Calculated properties

nickel monoaluminide (Pm-3m, cubic), vacancy-assisted osmium migration, Ni-site substitutional–vacancy pair, vacancy also on the Ni site | optB86b-vdW on r²SCAN geometries (remark: the same calculation in r2SCAN missed its lab check) | activation energy of diffusion at a fixed vacancy concentration 3.61 eV
NbB2 (P6/mmm), Mg migration by the vacancy mechanism, on Nb's site, paired with a vacancy of Nb | r2SCAN (remark: this method missed its lab check; the ideal crystal is unstable in this method) | activation energy of diffusion at a fixed vacancy concentration 6.19 eV
tantalum nitride (P-6m2, hexagonal), vacancy-assisted hafnium migration, Ta-site substitutional–vacancy pair, vacancy also on the Ta site | RPBE on r²SCAN geometries (remark: the same calculation in r2SCAN missed its lab check) | activation energy of diffusion at a fixed vacancy concentration 3.40 eV
TiSi (Pnma), Zr migration by the vacancy mechanism, on Ti's site, paired with a vacancy of Ti, axes b < c < a | PBEsol on r²SCAN geometries (remark: the same calculation in r2SCAN missed its lab check) | activation energy of diffusion at a fixed vacancy concentration 3.48 eV
Ta₂AlC (P6₃/mmc, hexagonal), vacancy-assisted molybdenum migration, Al-site substitutional–vacancy pair, vacancy also on the Al site | RPBE on r²SCAN geometries (remark: the same calculation in r2SCAN missed its lab check) | activation energy of diffusion at a fixed vacancy concentration 1.31 eV
TiAlN₂ (I4₁/amd, tetragonal), vacancy-assisted antimony migration, ordered alloy, substitutional on the N site, paired with a N vacancy | optB86b-vdW on r²SCAN geometries (remark: the same calculation in r2SCAN missed its lab check) | activation energy of diffusion at a fixed vacancy concentration 2.47 eV
IrAl (Pm-3m, cubic), vacancy-assisted lithium migration, Al-site substitutional–vacancy pair, vacancy also on the Al site | optB86b-vdW on r²SCAN geometries (remark: the same calculation in r2SCAN missed its lab check; may not be converged with the cell's size; an upper bound) | activation energy of diffusion at a fixed vacancy concentration 2.68 eV
RuAl (Pm-3m), Cd migration by the vacancy mechanism, on Ru's site, paired with a vacancy of Ru | optB86b-vdW on r²SCAN geometries (remark: the same calculation in r2SCAN missed its lab check; an upper bound) | activation energy of diffusion at a fixed vacancy concentration 2.12 eV
dititanium nitride (P4₂/mnm, tetragonal), vacancy-assisted chromium migration, Ti-site substitutional–vacancy pair, vacancy also on the Ti site | RPBE on r²SCAN geometries (remark: the same calculation in r2SCAN missed its lab check) | activation energy of diffusion at a fixed vacancy concentration 2.09 eV
RuTi (Pm-3m, cubic), vacancy-assisted osmium migration, Ru-site substitutional–vacancy pair, vacancy also on the Ru site | optB86b-vdW on r²SCAN geometries (remark: the same calculation in r2SCAN missed its lab check) | activation energy of diffusion at a fixed vacancy concentration 4.88 eV
ruthenium monosilicide (Pm-3m, cubic), vacancy-assisted hafnium migration, Ru-site substitutional–vacancy pair, vacancy also on the Ru site | PBEsol on r²SCAN geometries (remark: the same calculation in r2SCAN missed its lab check; may not be converged with the cell's size; an upper bound) | activation energy of diffusion at a fixed vacancy concentration 3.28 eV
Ti₂AlN (P6₃/mmc, hexagonal), vacancy-assisted gallium migration, Al-site substitutional–vacancy pair, vacancy also on the Al site | r2SCAN (remark: this method missed its lab check) | activation energy of diffusion at a fixed vacancy concentration 0.70 eV
Ru₂Al₃ (I4/mmm, tetragonal), vacancy-assisted lanthanum migration, Al-site substitutional–vacancy pair, vacancy also on the Al site | RPBE on r²SCAN geometries (remark: the same calculation in r2SCAN missed its lab check) | activation energy of diffusion at a fixed vacancy concentration 0.93 eV
Ni₂Al₃ (P-3m1, trigonal), vacancy-assisted zinc migration, Al-site substitutional–vacancy pair, vacancy also on the Al site | optB86b-vdW on r²SCAN geometries (remark: the same calculation in r2SCAN missed its lab check; an upper bound) | activation energy of diffusion at a fixed vacancy concentration 0.62 eV
TaB2 (P6/mmm), Ru migration by the vacancy mechanism, on Ta's site, paired with a vacancy of Ta | r2SCAN (remark: this method missed its lab check; the ideal crystal is unstable in this method) | activation energy of diffusion at a fixed vacancy concentration 4.81 eV